Simulation summary

Task: estimate the r2SCAN meta-GGA result for tetragonal Hf3ZnAl2 (P4/mmm).
Answer: ρ(300 K) 33.5 micro-ohm cm

Task: estimate the GGA-PBEsol result for orthorhombic Ca2Pd2Zn (Immm).
Answer: ρ(300 K) 8.4 micro-ohm cm

Task: estimate the r2SCAN meta-GGA result for tetragonal ScTiP2 (P4/mmm).
Answer: ρ(300 K) 33.9 micro-ohm cm

Task: estimate the r2SCAN meta-GGA result for tetragonal Ti2LiSb3 (P-4m2) (keeping the Ti2ZnSb3 lattice).
Answer: ρ(300 K) 101.1 micro-ohm cm